Within r²SCAN+rVV10 with HSE06 band edges, a C interstitial in Ge₄Se₃S (P1̄, #2) (atomically ordered alloy) (remark: a lower state may be missing) is found to have a minimum stable charge q_min of -2 e.